When a two-dimensional structure of bismoclite (BiOCl) (3 layers thick) is calculated with HSE06@PBE, the ionization energy is 8.22 eV.